r2SCAN meta-GGA gives the (10-10) surface plane of Ga2 La1 Ni2 Sc1 (space group P-3m1) (14.7-Å-thick slab) (remark: doubtful: the cells may differ in a second way, such as a distortion that only some of them made, so their differences needn't come from the stated change) an electron work function of 3.60 eV.